[dielectric-dependent range-separated hybrid r2SCAN] Te-site Ga in free-standing GaTe single layer (remark: the defect holds the carrier little better than the perfect sheet does; such values missed their lab check): charge-state transition level (2+/1+) referenced to the VBM = -0.26 eV, charge-state transition level (2+/1+) under the CBM = 3.09 eV, charge-state transition energy E(+2/+1) on the absolute vacuum scale = -6.35 eV
[G0W0 from r2SCAN + r2SCAN relaxation energies] alpha-Ga2O3 in R-3c, interstitial W (remark: a lower state may be missing; spin-orbit coupling matters here, and is left out; less sure for a partly filled d or f shell; an unsure finite-size correction; the host's gap may be too narrow; not converged with the cell's size; not checked against measurements): charge-state transition level (6+/5+) referenced to the VBM = 2.29 eV, charge-state transition level (5+/4+) referenced to the VBM = 2.59 eV
[r2SCAN+rVV10 on r2SCAN geometries] extra Cu atom in low-density amorphous SiO2, averaged over the lowest-energy site in each cell (remark: not checked against measurements; the glass is a bond-switching model): charge-state transition level (2+/1+) referenced to the VBM = 0.04 eV, charge-state transition level (1+/1−) referenced to the VBM = 4.41 eV
[HISS] 4H-SiC in P63mc, Au on Si's site, on the hexagonal site of Si, net spin 2 μB at charge +1 and 3 μB at charge 0 (remark: this method missed its lab check): charge-state transition level (1+/0) referenced to the VBM = 0.60 eV, charge-state transition level (1+/0) under the CBM = 3.08 eV
[r2SCAN with HSE06 band edges] yttrium aluminum garnet (Y3Al5O12), B at an interstitial site (B_i) (remark: a lower state may be missing; the host's gap may be too narrow): charge-state transition level (1+/0) referenced to the VBM = 5.31 eV, charge-state transition level (1+/0) under the CBM = 0.94 eV, charge-state transition level (0/1−) referenced to the VBM = 5.60 eV, charge-state transition level (0/1−) under the CBM = 0.65 eV
[r²SCAN] one N atom replacing one O atom in amorphous Ga-Zn oxide (Ga:Zn atomic ratio 1:2), O site originally coordinated by two Ga at 1.86 and 1.87 Å and one Zn at 2.00 Å (remark: a learned potential made the glass; not checked against measurements, and a related check on crystals missed; one site in one model): charge-state transition level (1+/1−) referenced to the VBM = 0.56 eV
[HSE06] cristobalite-like GeSe2 in I-42d, Br on Se's site (remark: the host's gap may be too narrow; this method missed its lab check): charge-state transition level (1+/1−) referenced to the VBM = 1.44 eV, charge-state transition level (1+/1−) under the CBM = 1.03 eV
[r2SCAN with HSE06 band edges] orthorhombic disilicon dinitride oxide (Si2ON2) in Cmc21, no. 36, As at an interstitial site (As_i) (remark: a lower state may be missing; an unsure finite-size correction; the host's gap may be too narrow): charge-state transition level (3+/2+) referenced to the VBM = 0.41 eV, charge-state transition level (3+/2+) under the CBM = 6.20 eV, charge-state transition level (2+/1+) referenced to the VBM = 1.76 eV, charge-state transition level (2+/1+) under the CBM = 4.86 eV, charge-state transition level (1−/3−) referenced to the VBM = 4.90 eV, charge-state transition level (1−/3−) under the CBM = 1.72 eV
[r²SCAN] β-trisilicon tetranitride in P63/m, no. 176, Si on the N site next to a N vacancy defect (Si_N–v_N), on N bonded to 3 Si at 1.73 Å on average and N bonded to 3 Si at 1.74 Å on average, magnetization 0 μB per cell at charge +2 and 1 μB per cell at charge +1, not the lowest-energy form at charge +1 (remark: this method missed its lab check): charge-state transition level (2+/1+) referenced to the VBM = 2.15 eV, charge-state transition level (2+/1+) under the CBM = 2.83 eV
[r2SCAN+rVV10+SOC] vanadium on W's site in free-standing monolayer WSe2 (2H) under 2% biaxial compression (remark: a carrier spreads over the cell; such values missed their lab check): charge-state transition level (0/1−) referenced to the VBM = 0.42 eV, charge-state transition level (0/1−) under the CBM = 1.00 eV, charge-state transition energy E(0/-1) on the absolute vacuum scale = -4.60 eV
[r2SCAN+rVV10 with HSE06 band edges] monoclinic arsenic(III) telluride, As-site C (C_As), 4i lattice site, nearest-neighbour shell of 3 Te atoms, mean separation 2.67 Å (remark: a lower state may be missing; spin-orbit coupling matters here, and is left out; a charge may not be stable; this method missed its lab check): charge-state transition level (0/1−) referenced to the VBM = 0.71 eV, charge-state transition level (0/1−) under the CBM = 0.05 eV
[DD-RSH-CAM] rhombohedral barium titanium oxide in R3m, no. 160, Ba-site Ge (Ge_Ba): charge-state transition level (2+/0) referenced to the VBM = 2.53 eV, charge-state transition level (2+/0) under the CBM = 2.77 eV
[r2SCAN+rVV10 with HSE06 band edges] 2H-molybdenum(IV) sulfide, S-site Ge (Ge_S): charge-state transition level (1−/2−) referenced to the VBM = 1.00 eV, charge-state transition level (1−/2−) under the CBM = 0.47 eV
[HSE06] O at the S site of a free-standing 2H-phase Janus MoSSe monolayer (remark: depends on the cell's size; such values missed their lab check): charge-state transition level (1+/0) referenced to the VBM = -0.24 eV, charge-state transition level (1+/0) under the CBM = 2.35 eV, charge-state transition energy E(+1/0) on the absolute vacuum scale = -6.31 eV
[DD-RSH-CAM] magnesium monoxide (MgO), Mg-site Na (Na_Mg) (remark: a lower state may be missing; the carriers may be the host's own; a charge may not be stable; the host's gap may be too wide; this method missed its lab check): charge-state transition level (1+/0) referenced to the VBM = 0.36 eV, charge-state transition level (1+/0) under the CBM = 8.16 eV
[DD-RSH-CAM] monoclinic ZrO2 in P21/c, interstitial Ru (remark: a lower state may be missing; less sure for a partly filled d or f shell; this method missed its lab check): charge-state transition level (4+/3+) referenced to the VBM = 1.79 eV, charge-state transition level (4+/3+) under the CBM = 4.50 eV, charge-state transition level (3+/2+) referenced to the VBM = 2.35 eV, charge-state transition level (3+/2+) under the CBM = 3.93 eV, charge-state transition level (2+/1+) referenced to the VBM = 3.59 eV, charge-state transition level (2+/1+) under the CBM = 2.70 eV
[DD-RSH-CAM] monoclinic hafnium dioxide in P21/c, no. 14, P at an interstitial site (P_i) (remark: a lower state may be missing; an unsure finite-size correction; this method missed its lab check): charge-state transition level (5+/3+) referenced to the VBM = 2.49 eV, charge-state transition level (5+/3+) under the CBM = 4.29 eV
[G0W0 from r2SCAN + r2SCAN relaxation energies] zinc-blende aluminum monophosphide, Mo at an interstitial site (Mo_i) (remark: a lower state may be missing; less sure for a partly filled d or f shell; not converged with the cell's size; not checked against measurements): charge-state transition level (1+/0) referenced to the VBM = 1.42 eV
[HSE06] O on an outer site of N in free-standing monolayer MoSi2N4 (remark: depends on the cell's size; the carrier is lower when delocalised; such values missed their lab check): charge-state transition level (0/1−) referenced to the VBM = 2.67 eV, charge-state transition level (0/1−) under the CBM = -0.39 eV, charge-state transition energy E(0/-1) on the absolute vacuum scale = -3.12 eV
[DD-RSH-CAM] monoclinic GaAl7N8 in Cm, no. 8, Ga-site Ni (Ni_Ga), atomically ordered alloy (remark: less sure for a partly filled d or f shell; this method missed its lab check): charge-state transition level (1+/0) referenced to the VBM = 0.39 eV, charge-state transition level (1+/0) under the CBM = 5.60 eV, charge-state transition level (0/1−) referenced to the VBM = 2.30 eV, charge-state transition level (0/1−) under the CBM = 3.69 eV
[rev-vdW-DF2] B_S point defect in suspended monolayer 1T-HfS2 (remark: one charge is never the lowest in HSE06 (negative U); such values missed their lab check): charge-state transition level (1−/2−) referenced to the VBM = 1.46 eV, charge-state transition level (1−/2−) under the CBM = -0.24 eV, charge-state transition energy E(-1/-2) on the absolute vacuum scale = -5.06 eV
[G0W0 from r2SCAN + r2SCAN relaxation energies] quartz (silicon(IV) oxide) in P3221, no. 154, Si-site Pt (Pt_Si) (remark: spin-orbit coupling matters here, and is left out; less sure for a partly filled d or f shell; an unsure finite-size correction; the host's gap may be too narrow; not converged with the cell's size; not checked against measurements): charge-state transition level (2−/4−) referenced to the VBM = 8.44 eV
[r2SCAN+rVV10 with HSE06 band edges] 2H-WS2 in P63/mmc, Sn on W's site (remark: a lower state may be missing): charge-state transition level (0/1−) referenced to the VBM = 0.45 eV, charge-state transition level (0/1−) under the CBM = 1.13 eV
[dielectric-dependent range-separated hybrid r2SCAN] vanadium on Zr's site in free-standing monolayer 1T-ZrS2 (remark: one charge is never the lowest in HSE06 (negative U); such values missed their lab check): charge-state transition level (2+/1+) referenced to the VBM = 0.72 eV, charge-state transition level (2+/1+) under the CBM = 2.14 eV, charge-state transition energy E(+2/+1) on the absolute vacuum scale = -6.79 eV
[HSE06 + a hydrogenic model with r2SCAN's band mass] rhombohedral IGZO (ZnInGaO4) in R3m, no. 160, H at an interstitial site (H_i) (remark: a lower state may be missing; the host's gap may be too narrow): charge-state transition level (1+/0) referenced to the VBM = 3.01 eV, charge-state transition level (1+/0) under the CBM = 0.03 eV
[DD-PBE0 on r2SCAN geometries] an extra Mo atom in amorphous Al2O3, mean over cells' lowest sites (remark: not checked against measurements; a learned potential made the glass; this method may prefer other sites): charge-state transition level (3+/2+) referenced to the VBM = 4.62 eV, charge-state transition level (2+/0) referenced to the VBM = 5.26 eV
[DD-RSH-CAM] wurtzite BeO in P63mc, Zn on Be's site (remark: not converged with the cell's size; a charge may not be stable; the host's gap may be too wide): charge-state transition level (2+/1+) referenced to the VBM = 0.27 eV, charge-state transition level (2+/1+) under the CBM = 11.40 eV
[HSE06] gallium mononitride (GaN), Ga-site Rh (Rh_Ga), total magnetic moment 2 μB for q = 0 and 3 μB for q = -1: charge-state transition level (0/1−) referenced to the VBM = 2.04 eV, charge-state transition level (0/1−) under the CBM = 1.17 eV
[DD-PBE0 on r2SCAN geometries] interstitial Tl in amorphous SiO2, averaged over the lowest-energy site in each cell (remark: not checked against measurements; a learned potential made the glass; a charge between them is left out, as it didn't stay on the guest): charge-state transition level (3+/1+) referenced to the VBM = 1.18 eV
[HSE06] aluminium nitride (AlN), Ni at an interstitial site (Ni_i) (remark: a lower state may be missing; less sure for a partly filled d or f shell; the host's gap may be too narrow; this method missed its lab check): charge-state transition level (2+/1+) referenced to the VBM = 1.88 eV, charge-state transition level (2+/1+) under the CBM = 3.72 eV, charge-state transition level (1+/0) referenced to the VBM = 3.04 eV, charge-state transition level (1+/0) under the CBM = 2.56 eV
[dielectric-dependent range-separated hybrid r2SCAN] Bi-site Cl in free-standing BiOCl single layer (remark: the same atoms are lower as another defect; such values missed their lab check): charge-state transition level (0/2−) referenced to the VBM = 2.14 eV, charge-state transition level (0/2−) under the CBM = 2.79 eV, charge-state transition energy E(0/-2) on the absolute vacuum scale = -6.66 eV
[G0W0 from r2SCAN + r2SCAN relaxation energies] ferroelectric lithium metatantalate in R3c, no. 161, Ru at an interstitial site (Ru_i) (remark: a lower state may be missing; less sure for a partly filled d or f shell; the host's gap is unsure; not converged with the cell's size; not checked against measurements): charge-state transition level (3+/2+) referenced to the VBM = 2.89 eV